DFT results

| crystal | system | theory | remark | core-level O 1s binding-energy shift (relative to the same atom without the defect) [eV] |
|---|---|---|---|---|
| HfO2/SiO2 on Si0.5Ge0.5(001) strained to Si | O atom (bonded to 2 Si at 1.61 to 1.70 Å with an angle of 161°; 1.7 Å from the defect's centre; at the Si0.5Ge0.5/SiO2 interface at the channel's lower face) at a Si dangling bond (backed by one Ge, one O and one Si) (charge -1; at the Si0.5Ge0.5/SiO2 interface at the channel's lower face) in a stack | HSE06 ΔSCF | atoms' shifts narrowly missed their lab check; one small model of the interface; the alloy is an ordered stand-in | -1.03 |